{"compound": "Hf2GaB2Bi", "space_group": "No. 44", "method": "PBEsol", "E_form [eV per atom]": -0.62}